DFT results

CaNiSn (space group P4/nmm)
functional: HISS
cell volume per atom: 22.7 A^3/atom

cadmium aluminate (space group P-42m)
functional: PET-OMAD-S (machine-learned potential)
c44: 27.40 GPa
ν_H: 0.350

B4P2AsSb (space group R3m)
functional: GFN1-xTB (tight binding)
hole effective mass (harmonic mean over directions): 0.224 mₑ
G_VRH: 115.0 GPa
VRH-averaged elastic modulus E: 275.1 GPa
c11: 321.7 GPa
c12: 71.54 GPa

Ga2Al2PSbAs2 (space group Fmm2)
functional: PBEsol
B_0: 69 GPa

intermetallic ZrAuZn2 (space group P4/mmm)
functional: PBEsol
density of states within about 0.2 eV of the Fermi energy: 0.770 states/eV per atom
mean Fermi velocity ⟨v_F⟩: 4.544 10⁵ m/s
G_VRH: 41.16 GPa
VRH-averaged elastic modulus E: 111.1 GPa
c11: 158.0 GPa
c12: 124.9 GPa

ScGa3Se4Te2 (space group C2)
functional: PET-OMAD-S (machine-learned potential)
formation enthalpy: -0.55 eV/atom

Rb2H2SSe (space group Pm)
functional: rMGGAC
calculated E_g^dir: 4.064 eV

gold tin antimonide Au4SnSb (space group P4/mmm)
functional: HSE06
formation enthalpy: 0.01 eV/atom

In2BNP2 (space group Cm)
functional: PET-MAD-S 1.6 (machine-learned potential)
formation enthalpy: -0.18 eV/atom

K3RbF4 (space group Cmmm)
functional: PET-MAD-S 1.6+D3(BJ) (machine-learned potential)
B_0: 36 GPa

Hg3Ga3Te2SeI3 (space group P31m)
functional: PET-OMat-S+D3(BJ) (machine-learned potential)
formation enthalpy: -0.42 eV/atom

indium gold antimonide In2Au3Sb5 (space group R3m)
functional: r2SCAN
remark: without LO-TO splitting
highest Γ-point phonon frequency: 168 1/cm